1. 2H-SnS₂, nanosheet, 2-layer stack: B3LYP ionization energy 7.46 eV; vs observed: SnS2 (P-3m1): ionisation energy = 6.44 eV (single crystal, 300 K, slight surface contamination, possible band bending, XPS)
2. CuAlTe2 in I-42d: HSEsol computed largest energy gap near the Fermi level 2.048 eV, computed highest occupied to lowest unoccupied eigenvalue gap 2.048 eV; vs observed: band gap = 2.06 eV (approximate)
3. MoReNi4 in C2/m, (100) surface, 7.6 Å film: GGA-PBEsol (remark: doubtful: it includes the strain energy of another functional's geometry) surface energy σ 3.22 J/m^2
4. Ni2GeSi in Pmc21, (010) surface, 16.9 Å film: GGA-PBEsol electron work function 4.47 eV
5. WGe2 in I4/mmm: GGA-PBEsol density of states within about 0.2 eV of the Fermi energy 0.280 states/eV per atom, average Fermi velocity 4.644 10⁵ m/s
6. monoclinic Si₈C₇Ge in Pm: LAK density of states within about 0.4 eV of the Fermi energy 0.058 states/eV per atom
7. orthorhombic ordered MoS₀.₅Se₁.₅ in Pmn2₁, nanosheet, 1 layer thick: r2SCAN+D3(BJ) (remark: doubtful) electron affinity χ 4.22 eV
8. orthorhombic PbCrO₄(010) surface in Cmmm, t_film = 13.4 Å: GGA-PBEsol electron work function 5.91 eV
9. L12 YIn₃, neutral point defect V_Y, supercell size: 32 atoms, chemical potential limit: In-rich: GGA-PBEsol (remark: doubtful: it includes the strain energy of another functional's geometry) defect formation energy 0.76 eV
10. monoclinic ordered Ge₀.₅Si₀.₅O₂ in P2₁/c, point defect In_Si, doped with 25% indium: GGA-PBE computed largest energy gap near the Fermi level 2.393 eV, computed highest occupied to lowest unoccupied eigenvalue gap 0.000 eV
11. Na3BP2 in P21/c, Se substituting for P (site 2 of 2), 1 in 8: MS2 (remark: doubtful: it includes the strain energy of another functional's geometry) ΔE_sub 0.57 eV
12. rhombohedral Ga₂NP in R3m: GGA-PBE volume 16.2 Å³/atom
13. rhombohedral NiClI in R3m, nanosheet, 2-layer stack: revPBE highest spin moment of any atom 1.346 μ_B
14. hexagonal La₂O₃(101̄1) surface, t_film = 8.9 Å: PBE+D3 electron affinity χ 0.88 eV; vs observed: La2O3 (P-3m1): electron affinity = 1.9 eV
15. YSb, (001)-oriented film, approximately 12 Å thick: GGA-PBE electron work function 4.08 eV
16. monoclinic Na₃AlP₂ in C2/c: GGA-PBEsol a 9.036 Å, lattice parameter b 13.17 Å, unit cell dimension c 6.013 Å